- SiSn (space group Imm2), (010) surface, 3.7 Å film, hydrogen-capped: DFT-r2SCAN electron affinity 3.24 eV
- CdZn4SSe4 (space group Imm2), (100) surface, film thickness 6.0 Å: DFT-PBEsol electron affinity 3.83 eV
- TiSiO4 (space group Pmn2_1), (100) surface, film thickness 5.6 Å: DFT-PBEsol (remark: doubtful: a label or description may not fit the structure that was computed) electron affinity 4.59 eV
- Al4P2AsSb (space group Cm), (010) surface, film thickness 8.1 Å: PBE+D4 electron affinity 4.30 eV